Computed values

| Formula | Space group | System | Functional | Remark | Ionisation energy [eV] |
|---|---|---|---|---|---|
| ordered Ge0.5Si0.5O2 (110) | I41md, no. 109 | 8.6-Å-thick slab | PBEsol | - | 8.43 |
| 2H-WTe2 | P63/mmc, no. 194 | isolated sheet, 3-layer-thick film | HSE06@PBE | - | 4.74 |
| 1T-HfSe2 | P-3m1, no. 164 | isolated sheet, 4-layer-thick film | PBE0@PBE | - | 6.22 |
| Bi3SbO2S4 | - | isolated sheet | SCAN | doubtful | 5.62 |